Calculated properties

Compound & Symmetry & Functional & Result \\
\hline
rhombohedral Gd$_4$Rb$_3$CsSe$_8$ & R$\bar{3}$m & HSE12 & shear modulus (VRH average) 22.79 GPa; Young's modulus (Voigt–Reuss–Hill average) 56.75 GPa; C11 72.18 GPa; C12 19.84 GPa; C13 20.88 GPa; C33 66.11 GPa \\
orthorhombic AuMn$_5$ & Cmmm & r2SCAN meta-GGA & total magnetic moment per atom 0.00 μ_B/atom \\